First-principles data

Within transition-state theory on r2SCAN+rVV10, the reaction SiMe2(C2H4CF3)(NMe2) → SiMe2(C2H4CF3)* + NMe2* (SiMe2(C2H4CF3)(NMe2) = (dimethylamino)dimethyl(3,3,3-trifluoropropyl)silane) on amorphous HfO2 with 6.7 OH/nm² (10 Pa gas pressure, 1.19 nm² cell) (remark: this method missed its lab check on sticking probabilities; one patch of a glass that a learned potential made; other bonds change too; the saddle covers only part of the step; with estimated vibrations) is found to have a log10 of the prefactor of the reaction from the adsorbed state in s⁻¹ (250 °C) of 12.2 and a log10 of the rate constant of the reaction from the adsorbed state in s⁻¹ (250 °C) of 3.4.
Dicarbonyl(methylcyclopentadienyl)(nitrosyl)molybdenum adsorbed on a full inhibitor layer of butanethiol (bound by BuSH → C4H9S* + ½ H2; 6.1 per nm²), less one molecule per cell, on bare W(110) surface (1.48 nm² surface unit cell) was studied in r2SCAN+rVV10 (remark: not checked against measurements; it binds more strongly between the inhibitors; the reference layer relaxed to a lower form), where its molecular adsorption energy (negative if bound) equals -0.65 eV.